Simulation summary

Compound & Space group & System & Theory & Remark & Formation energy from the elements [eV per atom] \\
\hline
NbMo₂SSe₅ & Cm, #8 & ultrathin sheet, layer count 1 & HSE06+D3(BJ) & doubtful: it includes the strain energy of another functional's geometry & -0.69 \\
Y3ScGa2Se6 & Cm & - & DFT-PBEsol & - & -1.34 \\
Sc₃AsSe₂ & C2/m, #12 & - & DFT-r2SCAN & - & -1.79 \\
Be2AlGaSi2N6 & P1 & - & DFT-HSE06 & - & -1.23 \\